Computed values

1. aqueous-phase scission of the hafnium–oxygen bond in Hf(OH)3-OHf(OH)3 (a molecular model for HfO2) by H2O2 (whose oxygen–oxygen bond stays intact), 3 added explicit waters, c(etchant) = 1 mol/L, via initial addition of the new group to the metal: LC-ωPBE-D3(BJ)/SMD//B3LYP-D4 (remark: this method missed its lab check; the change with temperature is unreliable; the metal has fewer neighbors than in many solids, so may react far more easily than its film; the metal may hold too few waters; ωB97M-V's barriers on metals are below measured ones; forms with a further bridge, which can be much lower, were left out) log10(k_Eyring/s⁻¹) per bond at 80 °C with 1 mol/L etchant 5.0
2. the aqueous oxidation of the Si-Ge bond of SiF3-GeH3 (a cluster model of SiGe) by peracetic acid, 3 further explicit waters, etchant at 1 mol/L, multistep oxidation: ωB97M-V/C-PCM//B3LYP-D4 (remark: this method missed its lab check; the change with temperature is unreliable; ωB97M-V's barriers for Ge and SiGe are far above those from measured etch rates) log10(k_Eyring/s⁻¹) per bond at 80 °C with 1 mol/L etchant 2.2
3. the aqueous cleavage of the Si-O bond of Si(OH)-O at a corner of the cage Si4O6, whose other corners bear H (a cluster model of SiO2) by HF2⁻, 3 further explicit waters, etchant at 1 mol/L, associative path: ωB97M-V/C-PCM//B3LYP-D4 (remark: this method missed its lab check; the change with temperature is unreliable) log10(k_Eyring/s⁻¹) per bond at 80 °C with 1 mol/L etchant 6.3
4. the aqueous cleavage of the Hf-O bond of Hf(OH)3-OHf(OH)3 (a cluster model of HfO2) by acid hydrolysis with H3O⁺, 3 further explicit waters, etchant at 1 mol/L, hydrolysis: PBE0-D3(BJ)/SMD//B3LYP-D4 (remark: this method missed its lab check; the change with temperature is unreliable; the metal has fewer neighbors than in many solids, so may react far more easily than its film; the metal may hold too few waters; ωB97M-V's barriers on metals are below measured ones; forms with a further bridge, which can be much lower, were left out) log10(k_Eyring/s⁻¹) per bond at 80 °C with 1 mol/L etchant 3.7, log10(k_Eyring/s⁻¹) per bond at 160 °C with 1 mol/L etchant 5.1